- the reaction Ni(EtCp)2* → Ni(cyclo[C(CHCH3)CHCHCHCH])(EtCp)* + H* on Al-terminated NiAl(100): rev-vdW-DF2 (remark: this method missed its lab check) energy barrier for the surface reaction from the adsorbed initial state 0.90 eV, saddle-point energy with respect to the gaseous reactant -1.44 eV
- MoF2* dissociation to MoF* and F* on Mo/Si-terminated t-MoSi2(110): r2SCAN+rVV10//rev-vdW-DF2 (remark: the same calculation in rev-vdW-DF2 missed its lab check) energy barrier for the surface reaction from the adsorbed initial state 1.03 eV
- Mo(HBr)(NH)Br_ads → Mo(NH)Br_ads + HBr_ads on Mo2N(001) (β phase, Mo/N surface termination): RPBE//rev-vdW-DF2 (remark: the program warned about an electronic state) energy barrier for the surface reaction from the adsorbed initial state 0.79 eV
- reaction Ta(NH3)(Cp)* → Ta(NH3)* + (Cp)* on N-terminated ε-TaN(10-11): optB88-vdW//rev-vdW-DF2 (remark: the same calculation in rev-vdW-DF2 missed its lab check; the barrier may be far too high, as the path may not begin at the reactant's lowest pose; DFT didn't follow the whole path) energy barrier for the surface reaction from the adsorbed initial state 1.22 eV